First-principles data

Formula  Space group  System  experiment  Theory  Remark  Result
manganese disulfide  -  freestanding sheet, two monolayers stacked with a 180° twist, sulfur above sulfur  -  LDA  -  electron work function 6.01 eV
Mg2SnSiO6  R3  -  -  rigid-ion Morse (force field)  -  elastic tensor component C44 90.46 GPa; highest Γ-point phonon frequency of the simulation cell 865.6 1/cm; polycrystalline Poisson's ratio ν (Hill average) 0.304; aggregate compressional wave velocity VP 8.325 km/s; vt (polycrystal) 4.419 km/s; Debye temperature ΘD from the average sound velocity 681.8 K
CoIrSi2  Pmc2_1  -  -  PBEsol  -  density of states within about 0.4 eV of the Fermi energy 0.417 states/eV per atom
Ga3InAs2SbP  Pm  (1+1) SL  -  PBEsol  -  average distance from Sb to its 4 nearest neighbors 2.629 Å; average distance from P to its 4 nearest neighbors 2.470 Å
Zr2TiHfN4  P-6m2  (2+2) SL  -  r2SCAN  -  density of states within about 0.4 eV of the Fermi energy 0.281 states/eV per atom
NaAgCl2  P4/nmm  4 + 4 superlattice  -  PBE  -  average electron effective mass 0.46 m_0
In2AlGaP2As2  Pm  1 + 1 superlattice  -  PBE  -  mh* (harmonic average over directions) 0.084 m_0
GaAlIn2P4  P-4m2  (2+2) SL  Al0.25Ga0.25In0.5P (alloy, F-43m): band gap 2.25 eV (disordered alloy, at direct-indirect crossover composition)  HSE06@PBE  -  computed band gap 2.12 eV
GaAlIn2N2As2  Pmm2  (2+2) SL  -  PBE  -  average distance from Al to its 2 nearest neighbors 1.965 Å
Zn2PBr  -  freestanding sheet  -  revPBE+D3(BJ)  doubtful  E_vac − E_CBM 3.69 eV
WSTe  R3m  -  -  LDA  -  computed band gap 0.46 eV
tungsten telluride  -  freestanding sheet  -  rev-vdW-DF2  -  ΔEf 0.06 eV/atom
WSeTe  -  freestanding sheet, bilayer, one layer rotated by 180°, Te directly above Se  -  LDA  -  computed smallest valence-to-conduction band gap at the same k-point 0.934 eV
NiCoFe2B4  Pm  (1+1) SL  -  PBEsol  -  density of states within about 0.4 eV of the Fermi energy 0.583 states/eV per atom; spin polarization ratio near the Fermi energy -38.15 %; highest spin moment of any atom 0.846 Bohr magnetons
BaSrCuO2Br  R3m  1 + 1 superlattice  -  MACE-MPA-0+D3(BJ) (machine-learned potential)  -  G_Hill 15.24 GPa; VRH-averaged elastic modulus E 40.97 GPa; highest Γ-point phonon frequency of the simulation cell 632.0 1/cm; polycrystalline Poisson's ratio ν (Hill average) 0.344; aggregate compressional wave velocity VP 3.738 km/s; vt (polycrystal) 1.823 km/s
InBAl2Sb2AsP  Pm  (2+2) SL  -  PBEsol  -  atomic volume 23.5 Å³ per atom